First-principles data

[PBEsol on HSE06 geometries] HfZrO4 (HZO) in No. 7, Mg-for-Hf substitution paired with the O vacancy, polar orthorhombic phase, Hf and Zr in alternate (001) planes, charge +1, spin 1/2, on the O site with 2 Hf and 1 Zr at a mean 2.11 Å, about C1 symmetry, nucleus: Mg with 6 O at 2.06 to 2.31 Å, part of the defect, 2.21 Å from the atom with the most spin (remark: this charge is never the stable one; the isotropic part lacks core polarization): isotropic ²⁵Mg hyperfine coupling a = 1.68 MHz, axial ²⁵Mg hyperfine coupling b (A∥ = a + 2b) = -0.22 MHz
[PBEsol on HSE06 geometries] rocksalt magnesium oxide, B-for-Mg substitution paired with a Sc-for-Mg substitution, charge +1, spin 1/2, about Cs symmetry, nucleus: Mg with 6 O at 2.04 to 2.12 Å and 1 B at 2.53 Å, 2.53 Å from the atom with the most spin (remark: the isotropic part lacks core polarization): isotropic ²⁵Mg hyperfine coupling a = -6.34 MHz, axial ²⁵Mg hyperfine coupling b (A∥ = a + 2b) = -0.13 MHz